{"formula": "In2Pt", "sg": "Fm-3m, cubic", "case": "+1.5% shear strain between [110] and [001]", "xc": "HSEsol", "remark": "without LO-TO splitting", "highest-frequency Γ mode without LO–TO splitting [1/cm]": 147}
{"formula": "Ag2ScSi2", "sg": "I4/mmm, tetragonal", "xc": "HSE", "remark": "without LO-TO splitting", "highest-frequency Γ mode without LO–TO splitting [1/cm]": 535}
{"formula": "AgBaIn2", "sg": "R3m, rhombohedral", "xc": "GGA-PBEsol", "remark": "without LO-TO splitting", "highest-frequency Γ mode without LO–TO splitting [1/cm]": 153}
{"formula": "HfNb2TaN4", "sg": "P3m1", "xc": "PET-OMat-S (machine-learned potential)", "remark": "without LO-TO splitting", "highest-frequency Γ mode without LO–TO splitting [1/cm]": 650}
{"formula": "Cd3Hg2MgTe6", "sg": "P3m1, trigonal", "xc": "PET-OMAD-S (machine-learned potential)", "remark": "without LO-TO splitting", "highest-frequency Γ mode without LO–TO splitting [1/cm]": 254}
{"formula": "Br3Zn", "sg": "C2, monoclinic", "xc": "HSE12", "remark": "without LO-TO splitting", "highest-frequency Γ mode without LO–TO splitting [1/cm]": 223}
{"formula": "Ir5Pt3", "sg": "P4/mmm, tetragonal", "case": "at 5 GPa", "xc": "GGA-PBEsol", "remark": "without LO-TO splitting", "highest-frequency Γ mode without LO–TO splitting [1/cm]": 208}
{"formula": "MgZnTe2", "sg": "Pmc21", "case": "+2.4% biaxial strain in the (100) plane, other dimensions held", "xc": "GGA-PBEsol", "remark": "without LO-TO splitting", "highest-frequency Γ mode without LO–TO splitting [1/cm]": 241}
{"formula": "HfSSe", "sg": "P3m1, trigonal", "xc": "rev-vdW-DF2", "remark": "without LO-TO splitting", "highest-frequency Γ mode without LO–TO splitting [1/cm]": 321}
{"formula": "BeCd4S5", "sg": "I-4", "case": "at 2 GPa", "xc": "GGA-PBEsol", "remark": "without LO-TO splitting", "highest-frequency Γ mode without LO–TO splitting [1/cm]": 527}
{"formula": "InNbPb", "sg": "Cmcm, orthorhombic", "case": "on the lattice of NbInSn", "xc": "r²SCAN", "remark": "without LO-TO splitting", "highest-frequency Γ mode without LO–TO splitting [1/cm]": 207}
{"formula": "AgGaSiSe4", "sg": "I-4", "xc": "PET-MAD-S 1.6 (machine-learned potential)", "remark": "without LO-TO splitting", "highest-frequency Γ mode without LO–TO splitting [1/cm]": 401}